Computed values

Formula	Space group	Case	Method	Remark	Result
TaW2Mo8	C2/m	-	DFT-PBEsol	-	min. optical phonon freq. at Γ (imag. as negative) 133.1 cm^-1
Y5SnS4 (110)	I4/m, tetragonal	12.5 Å thick layer	WC	-	calculated band gap E_g 0.0 eV
TiS (titanium monosulphide)	P6_3/mmc, hexagonal	Pt atom occupying a Ti lattice site, 1 in every 18 substituted	hybrid DFT (HSE06)	doubtful	DOS near E_F (about ±0.4 eV) 0.435 states/eV per atom
Ti2TaW2N5	P3m1	neutral W vacancy (site 2 of 2), 40-atom cell	hybrid DFT (HSE06)	-	DOS near E_F (about ±0.4 eV) 0.316 states/eV per atom
AgCu2Al2	P4/mbm	neutral Cu vacancy, 40-atom cell, from the pure elements	r2SCAN+D4	-	defect formation energy 0.4 eV
Mg3ZnO4	P-43m	neutral Zn vacancy, 32-atom cell	DFT-PBEsol	-	total spin magnetic moment of the cell 2 μ_B; highest spin moment of any atom 0.295 μ_B
Sc8Hf2Zr (001)	P-1, triclinic	13.7 Å thick layer	PET-OMat-S (machine-learned potential)	-	surface energy σ 1.2 J/m²
In2AlAs3	P63mc	neutral As-on-In antisite (site 2 of 2), 36-atom cell	DFT (r2SCAN)	-	mean outward NN displacement Δr around the defect -0.006 Å; largest displacement of a host atom 0.055 Å